The etch step (*O)3SiF + HCOOH(g) → (*O)2SiF(OCHO) + *OH (HCOOH breaking the Si-O back bond) on a-SiO2 surface with OH coverage of 4.1 nm⁻² (at the Si atom initially bonded to one F (1.59 Å) and three O (1.60, 1.61, 1.63 Å), 1.63 Å bond cleaved, 1.45 nm² surface cell) was studied in r2SCAN+rVV10 (remark: one patch of a glass that a learned potential made; one site of one small amorphous model; the reference surface relaxed to a lower form; the surface is metastable, as it has a lower form), where its calculated pre-reaction bandgap of the thin slab with surface states equals 6.43 eV, its calculated thin-slab bandgap (transition state, surface states included) equals 6.24 eV and its calculated thin-slab band gap including surface states with the products adsorbed equals 5.89 eV.

Within r2SCAN+rVV10, Pca2₁ Hf0.5Zr0.5O2 with 6.25% Ti on the cation sites ((111) film, εxx = εyy = -3%, single SQS cell (Hf15Zr15Ti2O64)) is found to have an effective coordination number of Ti of 6.3, an average bond length of Ti of 2.010 Å, an effective coordination number of Hf of 6.8, an average bond length of Hf of 2.108 Å, an effective coordination number of Zr of 6.7 and an average bond length of Zr of 2.120 Å.

Within ωB97M(2)//PBE0-D3(BJ), the gas-phase reaction Nb(NtBu)(NMe2)3 → Nb(NtBu)H(NMe2)2 + MeN=CH2 (remark: not checked against measurements; the saddle lies below the separated products) is found to have a Δ‡H at 298 K (one step) of 175.0 kJ/mol.

gaseous CoBr3 (name: cobalt tribromide) was studied in ωB97M-V//ωB97X-D3(BJ) (remark: not checked against measurements; not a one-electron transition, so may not be a spectrum's first strong band), where its vertical electron affinity equals 4.33 eV and its vertical detachment energy (VDE) of the anion equals 5.01 eV.

(Ga, Lu)-codoped w-AlN with Ga on 8.33% and Lu on 8.33% of cation sites (unstressed, disorder represented by a single Al40Ga4Lu4N48 quasirandom cell) was studied in r2SCAN+rVV10, where its average Born dynamical charge of Al transverse to the c axis equals 2.57 e, its mean Z*33 of Al (3 ∥ c) equals 2.70 e, its average Born dynamical charge of Ga transverse to the c axis equals 2.58 e, its mean Z*33 of Ga (3 ∥ c) equals 2.74 e, its average Born dynamical charge of Lu transverse to the c axis equals 2.81 e and its mean Z*33 of Lu (3 ∥ c) equals 3.04 e.

Within PBE0-D3(BJ)/SMD//B3LYP-D4, Si–O bond rupture in Si(OH)3-OH on reaction with H3PO4 in aqueous medium (associative alternative to the lowest reaction path identified, at 1 M etchant with 3 more explicit waters) (remark: this method missed its lab check) is found to have an activation free energy at 25 °C (largest rise from the reactants or any earlier minimum) of 57.7 kJ/mol.

The band of the antisymmetric Si-H stretch of SiH3 bonded to Ge (2 modes per cell) at the reacting site after the step Si2H6(g) → SiH3* + SiH3* (at the two atoms of one dimer (bare Si and bare Ge)) on otherwise H-covered Si(001)-2×1 (2.4 nm² cell) was studied in r2SCAN+rVV10 (remark: not checked against measurements; this method's intensities are noisy on Si and Ge, and weak ones by twofold or more; the product may have lower forms), where its IIR per cell (E ⊥ surface) equals 12 km/mol.

Within LAK with a full core hole on r2SCAN geometries, an O atom (of a hydroxyl; neighbours In at 2.12 Å (which has 6 O), In at 2.31 Å (6 O); H at 0.967 Å; 0.97 Å from the defect) at interstitial H (charge +1; as a hydroxyl; nearest metals In at 2.7 Å, Ga at 2.9 Å, In at 2.9 Å, Ga at 3.2 Å and Ga at 3.3 Å) in amorphous indium gallium zinc oxide with an atomic ratio of In:Ga:Zn = 1:2:1 (broadening width 1 eV, energies corrected to reproduce the experimental peak in ZnO) (remark: such values missed their lab check; a learned potential made the glass; includes a lasting rearrangement of the glass) is found to have an O K-edge absorption threshold (taken at a cross-section of 0.25 Mb) of 533.10 eV, a spectral centroid Ec of the oxygen K-edge absorption in the range 528 to 548 eV of 538.95 eV, a location of the 1st of 2 maxima in the O K-edge absorption cross-section of 534.7 eV and an O K-edge XAS peak position (peak 2 of 2) of 541.5 eV.

Within harmonic transition-state theory on rev-vdW-DF2, H atom transfer from adsorbed SiH4 to the Si-terminated NbSi2(10-12) surface, leaving SiH3* (remark: this method missed its lab check on barriers) is found to have a 200 °C forward rate constant, log10(k/s⁻¹) of 13.0, a 300 °C forward rate constant, log10(k/s⁻¹) of 13.1, a 400 °C forward rate constant, log10(k/s⁻¹) of 13.1, a log10 of the reverse rate coefficient in s⁻¹ per surface site at 300 °C, for unit coverages of the reacting species of 8.5 and a log10 of the reactive sticking coefficient at 300 °C of 0.0.

Within DD-PBE0, O-site vacancy in the amorphous phase of InGaZnO4 (n = 64 electron-trap sites, EF = E_CBM) (remark: a learned potential made the glass; not checked against measurements) is found to have a sites stable in the 0 charge state, as a share of all sites of 78 % and a sites stable in the +2 charge state, as a share of all sites of 22 %.

Within r2SCAN+rVV10, a surface O atom (bonded to 3 Hf, and to Zn of the adsorbate; 0.6 Å below the adsorbate-free surface's top heavy atom) beside intact adsorbed ZnEt2 on bare monoclinic HfO2(-111) (coverage 0.76 per nm²) is found to have a shortest O–Hf bond of 2.13 Å, a max. O-Hf bond distance of 2.33 Å and an interatomic distance of the O-Zn bond (substrate to adsorbate) of 2.26 Å.

solid In(C4H10NO)(Me)2 (C4H10NO has SMILES CNCCC[O-]) (molecular crystal, space group P21, 2 formula units per primitive cell, hypothetical packing copied from the Ga analogue) was studied in r2SCAN+rVV10//rev-vdW-DF2 (remark: the same calculation in rev-vdW-DF2 missed its lab check on differences between like compounds; melting and decomposition are ignored; the real compound may be bridged, and far less volatile; a very soft mode may overstate the entropy and pressure), where its base-10 logarithm of the vapor pressure in Pa at 25 °C equals -4.6, its base-10 logarithm of the vapor pressure in Pa at 100 °C equals -0.3, its base-10 logarithm of the vapor pressure in Pa at 150 °C equals 1.7, its base-10 logarithm of the vapor pressure in Pa at 200 °C equals 3.2 and its equilibrium sublimation temperature at p = 1 Torr equals 436 K.